Simulation summary

Formula; Symmetry; Method; L* value; Colour parameter a*; b* (CIELAB color); CIELAB chroma C*
LaNiRhGaSb; P4/nmm, no. 129; r2SCAN; 75; 2; 7; 8
Nb2PtAu; Cmmm, no. 65; r2SCAN; 81; 2; 7; 8
Ca2RuIr3Si4; P-4m2, no. 115; r2SCAN; 78; -1; 3; 3
Ca3Mg2; Fdd2, no. 43; r2SCAN; 91; -1; 8; 8
Y4CuZn2Ga; R-3m, no. 166; r2SCAN; 75; 0.00; 0.00; 1
Sr2Ag2Ge; C2/m; r2SCAN; 78; -3; 8; 8
LaYAg3; Cmcm, no. 63; r2SCAN; 83; -4; 12; 13
Ba2Ca3Si7; P-62m, no. 189; r2SCAN; 68; -3; -7; 8
Y2MgRh5Ge2; P4/mbm, no. 127; r2SCAN; 79; 0.00; 14; 14
Ni3Ge2; Cmcm; r2SCAN; 78; 0.00; 3; 3
Ca5In2; Ibam, no. 72; r2SCAN; 81; -1; 0.00; 1
BaPt2As2; C2/m, no. 12; r2SCAN; 71; 1; -1; 1